Computed values

Within harmonic transition-state theory on rev-vdW-DF2, the Langmuir–Hinshelwood step HCOOH* + F* → HCOO* + HF* on the (0001) surface of Ru precovered with 11.8 F per nm² (in-plane cell area 1.02 nm²) (remark: this method missed its lab check on clean surfaces' barriers; an adsorbed state may be short-lived; only an estimate, as no saddle converged) is found to have a common logarithm of the rate constant of the back reaction in s⁻¹ per site, at 300 °C and unit coverages of 3.2.